Crystal; Theory; Bi-O distance to the leaving ligand in the reactant [Å]; Total Wiberg-Mayer bond order to the leaving ligand; Relaxed force constant of the bond that breaks [N/m]; Bader charge on the leaving ligand in the reactant [e]; Electronic dissociation energy to unrelaxed fragments [kJ/mol]
gas-phase reaction BiCl2(OH) → BiCl2 + OH; PBE0-D3(BJ); 2.033; 0.81; 302; -0.57; 327